Simulation summary

- NaLiO₈Cl₂ (Amm2), (100) plane strained biaxially by -2.4%: HSE03 calculated energy gap 7.16 eV
- TiTaAlC (P-6m2): PBEsol average DOS within approximately ±0.2 eV of the Fermi level 0.343 states/eV per atom
- Sr₃ScMnO₆ (C2/c): r²SCAN calculated k-mesh bandgap (can be wider than the actual bandgap, values under 0.1 eV given as 0) 1.02 eV
- AlCu (Pmmn), (010) plane strained biaxially by +2.4%: EAM (force field) (remark: doubtful: it relaxed to a cell whose proportions differ from the given one's by over 8%; without LO-TO splitting) top zone-centre optical mode 276 cm⁻¹
- LiC (P6₃/mmc): PBE (remark: doubtful: it includes the strain energy of another functional's geometry) energy relative to the Immm phase 2080 meV per atom
- GeSe₂, two-dimensional crystal, in the unit cell of HfSe₂: HSE06 E_vac − E_VBM 6.44 eV
- CoPtSi₂ (Pm), under 6 GPa: r²SCAN calculated energy gap 0.00 eV
- VSClBr (Imm2): PBE+D3(BJ) cell volume per atom 22.4 Å3/atom